Simulation summary

Compound  Space group  Method  Theoretical band gap [eV]
BiScO3 (bismuth scandium oxide)  Pnma  hybrid DFT (HSE06)  3.82
Co5Ge  P-3m1  DFT (r2SCAN)  0.00
NaInGeSe4  P21  hybrid DFT (HSE06)  2.46
CrGeTe2  P4/mmm  r2SCAN+rVV10  0.00